When MoSe$_{2}$ (2H polytype, P63/mmc) containing 6.7×10²⁰ Mn atoms per cm³ on 4.17% of its Mo lattice sites (bulk layered crystal, periodic array of neutral dopants, at the undoped r2SCAN+rVV10 lattice, site symmetry mm2, no spin-orbit coupling) is calculated with r2SCAN on r2SCAN+rVV10 geometries (remark: not checked against measurements; another form is close in energy, and other methods may prefer it; the valence band edge is ill-defined), the calculated mean energy of the majority-spin Mn d level in the gap (above the valence band edge) is 0.93 eV, the calculated bottom of the majority-spin Mn d level in the gap (above the valence band edge) is 0.77 eV, the calculated top of the majority-spin Mn d level in the gap (above the valence band edge) is 1.06 eV, the filling of the majority-spin Mn d level in the gap is 0.0 % and the share on Mn of the majority-spin Mn d level in the gap is 38 %. We ran LAK on r2SCAN geometries on SiGe (F-43m) with Mn on 6.25% of the Si sites (1.5×10²¹ cm⁻³) (ordered alloy, periodic array of neutral dopants, at the undoped r2SCAN lattice, no spin-orbit coupling) (remark: not checked against measurements; its carriers are neither clearly free nor bound; the valence band edge is ill-defined) and found that its calculated mean energy of the majority-spin Mn d level in the gap (above the valence band edge) is 0.050 eV, its calculated bottom of the majority-spin Mn d level in the gap (above the valence band edge) is -0.10 eV, its calculated top of the majority-spin Mn d level in the gap (above the valence band edge) is 0.24 eV, its filling of the majority-spin Mn d level in the gap is 73 % and its share on Mn of the majority-spin Mn d level in the gap is 28 %.